Compound  Symmetry  Case  Theory  Remark  Result
tetragonal Fe2B  I4/mcm  Al substituting for B, 1 in 8  r2SCAN+rVV10  doubtful  net μ_spin per cell 37.72 μ_B
Lu₂O₇Si₂  C2/m  Cu replacing Si, 1-in-6 replacement  r2SCAN+rVV10  -  net μ_spin per cell 3 μ_B; maximum site-projected spin moment 1.140 μ_B
La₂O₆ScY  R3  Ti replacing La (site 2 of 2), 1-in-6 replacement  PBEsol+U  -  net μ_spin per cell 1 μ_B; maximum site-projected spin moment 0.851 μ_B
beta-MnO₂  P4₂/mnm  neutral interstitial O, cell size N_atoms = 24  HSEsol  -  net μ_spin per cell 0.000 μ_B; maximum site-projected spin moment 2.539 μ_B